Computed values

DD-r²SCAN predicts that a Br substitutional on O in alpha-Al2O3 (total spin moment of 1 μB in the +2 charge state and 0 μB in the +1 charge state, with a metastable structure in the +2 charge state) (remark: one charge is never the lowest (negative U); one vibration describes it poorly; such values missed their lab check) has a Huang–Rhys factor S for relaxation in charge state +2 from the geometry of charge state +1 of 43, a ħω_eff, charge state q = +2, along the +2/+1 configuration coordinate of 25 meV, a Huang–Rhys factor S for relaxation in charge state +1 from the geometry of charge state +2 of 63, a ħω_eff, charge state q = +1, along the +2/+1 configuration coordinate of 34 meV and an emission FWHM at 0 K for electron capture in charge state +2 of 0.59 eV.
HISS gives an O substitutional on N in beta-Si3N4 (N site with Si coordination number 3 and average bond distance 1.73 Å, supercell moment 0 μB for charge +1, 1 μB for charge 0) (remark: one charge is never the lowest (negative U); one vibration describes it poorly; from an extrapolated curve; such values missed their lab check) a Huang–Rhys factor S for relaxation in charge state 0 from the geometry of charge state +1 of 73.
hybrid DFT (HSE06) gives a vacancy of Zr in monoclinic ZrO2 in P21/c (net spin 0 μB at charge 0 and 1 μB at charge -1) (remark: a lower electronic state was found; one vibration describes it poorly; such values missed their lab check) a Huang–Rhys factor S for relaxation in charge state 0 from the geometry of charge state -1 of 33, a ħω_eff, charge state q = 0, along the 0/-1 configuration coordinate of 69 meV and a ħω_eff, charge state q = -1, along the 0/-1 configuration coordinate of 31 meV.
HISS predicts that antisite N on the Al sublattice in AlN (total spin moment of 0 μB in the 0 charge state and 1 μB in the -1 charge state, with a metastable structure in the -1 charge state) (remark: a lower electronic state was found; one vibration describes it poorly; such values missed their lab check) has a Huang–Rhys factor S for relaxation in charge state 0 from the geometry of charge state -1 of 21, a ħω_eff, charge state q = 0, along the 0/-1 configuration coordinate of 74 meV, a Huang–Rhys factor S for relaxation in charge state -1 from the geometry of charge state 0 of 65, a ħω_eff, charge state q = -1, along the 0/-1 configuration coordinate of 43 meV and a FWHM at 0 K of the luminescence from hole capture by a centre of charge -1 of 0.42 eV.
DD-r²SCAN gives a Hg substitutional on Hf in monoclinic HfO2 in No. 14 (total magnetization (μB): 0 for q = 0, 1 for q = -1) (remark: a lower electronic state was found; one vibration describes it poorly; such values missed their lab check) a Huang–Rhys factor S for relaxation in charge state 0 from the geometry of charge state -1 of 21, a ħω_eff, charge state q = 0, along the 0/-1 configuration coordinate of 76 meV, a Huang–Rhys factor S for relaxation in charge state -1 from the geometry of charge state 0 of 150 and a ħω_eff, charge state q = -1, along the 0/-1 configuration coordinate of 27 meV.
DD-r²SCAN predicts that a Mg substitutional on Hf in HfZrO4 in No. 7 (total magnetization (μB): 0 for q = 0, 1 for q = -1) (remark: the same atoms are lower as another defect; one charge is never the lowest (negative U); one vibration describes it poorly; from an extrapolated curve; such values missed their lab check) has a Huang–Rhys factor S for relaxation in charge state 0 from the geometry of charge state -1 of 38 and a Huang–Rhys factor S for relaxation in charge state -1 from the geometry of charge state 0 of 120.
DFT (r2SCAN) gives a Ga substitutional neighboring the C interstitial in Si (total spin moment of 0 μB in the +1 charge state and 1 μB in the 0 charge state, with a metastable structure in the 0 charge state) (remark: it has rearranged away from the named sites; one vibration describes it poorly; such values missed their lab check) a Huang–Rhys factor S for relaxation in charge state +1 from the geometry of charge state 0 of 39, a ħω_eff, charge state q = +1, along the +1/0 configuration coordinate of 11 meV, a ħω_eff, charge state q = 0, along the +1/0 configuration coordinate of 11 meV and a FWHM at 0 K of the luminescence from hole capture by a centre of charge 0 of 0.06 eV.
DFT (r2SCAN) predicts that a Si substitutional on Ga neighboring an As-site vacancy in GaAs (total magnetization (μB): 0 for q = 0, 1 for q = -1) (remark: the same atoms are lower as another defect; one vibration describes it poorly; such values missed their lab check) has a Huang–Rhys factor S for relaxation in charge state 0 from the geometry of charge state -1 of 27, a ħω_eff, charge state q = 0, along the 0/-1 configuration coordinate of 11 meV, a Huang–Rhys factor S for relaxation in charge state -1 from the geometry of charge state 0 of 41, a ħω_eff, charge state q = -1, along the 0/-1 configuration coordinate of 11 meV and a FWHM at 0 K of the luminescence from hole capture by a centre of charge -1 of 0.10 eV.
DFT (r2SCAN) predicts that the Li interstitial in α-quartz SiO2 in No. 154 (total magnetization (μB): 1 for q = 0, 0 for q = -1) (remark: one charge is never the lowest (negative U); one vibration describes it poorly; such values missed their lab check) has a Huang–Rhys factor S for relaxation in charge state 0 from the geometry of charge state -1 of 33, a ħω_eff, charge state q = 0, along the 0/-1 configuration coordinate of 59 meV, a ħω_eff, charge state q = -1, along the 0/-1 configuration coordinate of 39 meV and a FWHM at 0 K of the luminescence from hole capture by a centre of charge -1 of 0.57 eV.
hybrid DFT (HSE06) gives a S substitutional on O in c-In2O3 (total magnetization (μB): 0 for q = +6, 1 for q = +5) (remark: it has rearranged away from the named sites; the same atoms are lower as another defect; a lower electronic state was found; one charge is never the lowest (negative U); an unsure charge correction; one vibration describes it poorly; from an extrapolated curve; such values missed their lab check) a Huang–Rhys factor S for relaxation in charge state +5 from the geometry of charge state +6 of 75.
DFT (r2SCAN) predicts that the C interstitial in β-Ga2O3 in No. 12 (total spin moment of 0 μB in the 0 charge state and 1 μB in the -1 charge state, with a metastable structure in the 0 charge state) (remark: a lower electronic state was found; one vibration describes it poorly; such values missed their lab check) has a Huang–Rhys factor S for relaxation in charge state 0 from the geometry of charge state -1 of 28, a ħω_eff, charge state q = 0, along the 0/-1 configuration coordinate of 50 meV and a ħω_eff, charge state q = -1, along the 0/-1 configuration coordinate of 59 meV.
DFT (r2SCAN) predicts that As on Ga's site in wurtzite GaN in P63mc (net spin 1 μB at charge +1 and 0 μB at charge 0) (remark: one charge is never the lowest (negative U); one vibration describes it poorly; from an extrapolated curve; such values missed their lab check) has a Huang–Rhys factor S for relaxation in charge state 0 from the geometry of charge state +1 of 22.
DFT (r2SCAN) gives a P-site vacancy in InP (total magnetization (μB): 0 for q = +1, 1 for q = 0) (remark: one charge is never the lowest (negative U); one vibration describes it poorly; such values missed their lab check) a Huang–Rhys factor S for relaxation in charge state +1 from the geometry of charge state 0 of 65, a ħω_eff, charge state q = +1, along the +1/0 configuration coordinate of 7 meV, a Huang–Rhys factor S for relaxation in charge state 0 from the geometry of charge state +1 of 64, a ħω_eff, charge state q = 0, along the +1/0 configuration coordinate of 7 meV and a FWHM at 0 K of the luminescence from hole capture by a centre of charge 0 of 0.12 eV.
DD-r²SCAN gives a Si-site vacancy in Si2N2O in No. 36 (total spin moment of 0 μB in the 0 charge state and 1 μB in the -1 charge state, with a metastable structure in the 0 charge state) (remark: a lower electronic state was found; one charge is never the lowest (negative U); one vibration describes it poorly; such values missed their lab check) a Huang–Rhys factor S for relaxation in charge state 0 from the geometry of charge state -1 of 55, a ħω_eff, charge state q = 0, along the 0/-1 configuration coordinate of 34 meV, a Huang–Rhys factor S for relaxation in charge state -1 from the geometry of charge state 0 of 40 and a ħω_eff, charge state q = -1, along the 0/-1 configuration coordinate of 67 meV.
hybrid DFT (HSE06) predicts that a carbon divacancy in 4H-SiC (C_h–C_k site pair, M(q = +3) = 1 μ_B, M(q = +2) = 0 μ_B) (remark: the pair isn't bound at some charges; one vibration describes it poorly; such values missed their lab check) has a Huang–Rhys factor S for relaxation in charge state +3 from the geometry of charge state +2 of 24, a ħω_eff, charge state q = +3, along the +3/+2 configuration coordinate of 23 meV, a Huang–Rhys factor S for relaxation in charge state +2 from the geometry of charge state +3 of 13 and a ħω_eff, charge state q = +2, along the +3/+2 configuration coordinate of 42 meV.
DD-r²SCAN predicts that an O-site vacancy in InGaZnO4 in No. 10 (ordered cation arrangement, at the O site with 3 In and 1 Zn nearest neighbours, mean distance 2.12 Å, net magnetization 1 μB in charge state +1 and 0 μB in charge state 0, metastable structure in charge state 0) (remark: one charge is never the lowest (negative U); one vibration describes it poorly; such values missed their lab check) has a Huang–Rhys factor S for relaxation in charge state +1 from the geometry of charge state 0 of 58, a ħω_eff, charge state q = +1, along the +1/0 configuration coordinate of 19 meV, a Huang–Rhys factor S for relaxation in charge state 0 from the geometry of charge state +1 of 41, a ħω_eff, charge state q = 0, along the +1/0 configuration coordinate of 17 meV and a FWHM at 0 K of the luminescence from hole capture by a centre of charge 0 of 0.43 eV.